compound, space group, method, remark, result
Au4Pd3Zn2, Immm, r²SCAN, -, ⟨ε2^inter⟩ (800–2500 nm) 23
Na4Pu3ScSe8, R-3m, r2SCAN+rVV10, -, V/N 25.4 Å³ per atom
CrRu2Ir5, Fmm2, r²SCAN, -, Cr-3d N(EF) per eV per Cr atom 1.08; Ru-4d N(EF) per eV per Ru atom 1.08; Ir-5d N(EF) per eV per Ir atom 0.77
Sc5TaIr6, Immm, r²SCAN, "metallic, and in good metals electrons carry most of the heat", "ratio of bulk modulus to shear modulus 2.24; compressional wave velocity 4.82 km/s; transverse sound velocity 2.55 km/s; average acoustic velocity 2.85 km/s; Debye temp. 332 K; κph,min 0.85 W/m-K"